Simulation summary

formula; symmetry; functional; film's extinction coefficient k at 365 nm; film's refractive index n at 365 nm
CdCu2O4; P42/mmc; r2SCAN+U with the gap of HSE06, with independent particles; 1.02; 3.13
CuBiSe2; Pnma; r2SCAN with the gap of HSE06, with independent particles; 2.14; 3.00
MgNbVIr3Sb3; Cm; r2SCAN with the gap of HSE06, with independent particles; 2.55; 4.06
CuCo2Hf2MgSb3; P3m1; r2SCAN with the gap of HSE06, with independent particles; 2.61; 3.82
PbLuDy2B; P4/mmm; r2SCAN, with independent particles; 3.11; 3.25
Zr2TiIr3Bi3; I-4m2; r2SCAN with the gap of HSE06, with independent particles; 2.95; 3.82
TiZr2O3; P-62m; r2SCAN+U, with independent particles; 2.59; 1.96
PtCuO2; Pmna; r2SCAN+U with the gap of HSE06, with independent particles; 1.21; 3.00
Li2Ti4O9; P-3c1; r2SCAN with the gap of HSE06, with independent particles; 0.00; 2.43
Bi2SnS4; Pnma; r2SCAN with the gap of HSE06, with independent particles; 2.16; 4.17
Bi3LaCa4O; P4/mmm; r2SCAN with the gap of HSE06, with independent particles; 1.86; 2.87
WRh2O6; P-31m; r2SCAN+U with the gap of HSE06, with independent particles; 1.37; 3.06
Dy2Ni2PbSb; P-4m2; r2SCAN, with independent particles; 1.82; 3.21
NiGeTe; Pbca; r2SCAN, with independent particles; 3.29; 2.55
Os4HfMgSc4; P4/m; r2SCAN, with independent particles; 2.78; 3.39
BiGeSe3; R-3; r2SCAN with the gap of HSE06, with independent particles; 2.13; 4.09